Simulation summary

Q: What does ωB97X-D3(BJ) give for the transition state of the gas-phase ligand metathesis of GeH₄ with BCl₃ yielding GeH₃Cl and BHCl₂ (on the singlet potential energy surface)?
A: The distance between the Ge and H atoms of the bond being broken is 1.83 Å, the Mayer bond order of the breaking Ge–H bond is 0.35, the distance between the B and Cl atoms of the bond being broken is 1.92 Å, the Mayer bond order of the breaking B–Cl bond is 0.88, the r(Ge–Cl) for the bond being formed is 2.53 Å and the BO_Mayer(Ge–Cl) of the forming bond is 0.41.

Q: What does harmonic transition-state theory on optB88-vdW//rev-vdW-DF2 give for the reaction Rh(CH3C(O)CHC(CH2)O)(acac)2* → Rh(acac)2* + CH3C(O)CHC(CH2)O* on Rh(111) precovered with 23.5 B per nm² (1.57 nm² cell, acac: acetylacetonate) (remark: the same calculation in rev-vdW-DF2 missed its lab check on clean surfaces' barriers; the surface itself rearranges; the layer rearranges into a lower form than its reference; the layer has a lower arrangement that the search missed; counts from the reactant's rearranged layer; the search may have missed a lower arrangement of the layer)?
A: The log10 k_fwd (s⁻¹) at 200 °C is 9.0, the log10 k_fwd (s⁻¹) at 300 °C is 9.9 and the log10 k_fwd (s⁻¹) at 400 °C is 10.5.